Compound	Space group	System	Functional	Remark	Result
quartz (SiO₂)	P3₂21, trigonal	As_Si–N_O pair	DFT (r2SCAN)	-	transition level above valence band (+1/0) 0.79 eV
Ta₄AlGeC₂(101̄0)	P6̄m2, hexagonal	Ge (out of Ta₂Ge) termination above 2 Ta (out of Ta₂Al) and 2 C	DFT (r2SCAN)	-	work function 3.83 eV
Sr₄CaO₅	I4/m, tetragonal	neutral V_Sr center, Sr-rich conditions	DFT (r2SCAN)	-	unrelaxed formation energy 9.24 eV; change of net moment 1.9 μB
Zn₀.₃₇₅Mg₀.₆₂₅Al₂O₄	Fd3̄m, cubic	random substitutional alloy	DFT (r2SCAN)	-	mean nearest neighbour distances (Zn–O) 1.95 Å; mean nearest neighbour distances (Mg–O) 1.94 Å
Mg2CoRh5B2	P4/mbm	(110) surface, ending in half a plane of Co over MgRh2	DFT (r2SCAN)	-	moment within spheres of topmost atoms (Co) 2.27 μB
α-Al2O3	R-3c	C on Al's site next to La on Al's site	DFT (r2SCAN)	the host may rearrange around C_Al(-2)	binding energy (positive if they attract) (C_Al(-2) + La_Al(0) → C_Al–La_Al(-2)) 1.30 eV
BaGe₃(0001)	P6₃/mmc, hexagonal	BaGe₃ termination above BaGe₃	DFT (r2SCAN)	-	tensile surface stress averaged over directions -0.4 N/m
BiOS(101)	I4/mmm, tetragonal	Bi termination above O, from the bulk band edges	hybrid DFT (HSE06)	-	electron affinity 3.30 eV